the HfIr3 (111) surface (No. 221) (4.5 Å slab) was studied in GGA-PBE (remark: doubtful: it includes the strain energy of another functional's geometry), where its specific surface energy equals 2.31 J/m^2.
A two-dimensional structure of boron monophosphide (No. 194) (3-layer slab) was studied in DFT-LDA, where its electron affinity equals 5.29 eV.
LaYTaNbO8 (No. 5) was studied in MACE-MPA-0+D3(BJ) (machine-learned potential), where its enthalpy of formation equals -3.39 eV atom⁻¹.
A two-dimensional structure of PbSnO2 (No. 51) (1L) was studied in HSE06@PBE, where its calculated electronic band gap equals 3.40 eV.